DFT results

| compound | case | method | remark | net Bader charge on the Al atom [e] | outward displacement Δz of the aluminum atom [Å] | shortest Al-surface bond distance, d_min [Å] | remaining back-bond count of the Al atom to the surface |
|---|---|---|---|---|---|---|---|
| α-Al₂O₃(0001) slab with a fluorinated surface holding 10.2 F per nm² | top Al atom (originally bonded to 3 F and 3 O) carrying 1 H (the surface has 1 F fewer), after surface restructuring, in a cell of 1.37 nm² | r2SCAN+rVV10 | a state may be metastable; the starting site has a lower form; the surface has many rebuilt forms, and lower ones may exist | 2.53 | 0.06 | 1.91 | 5 |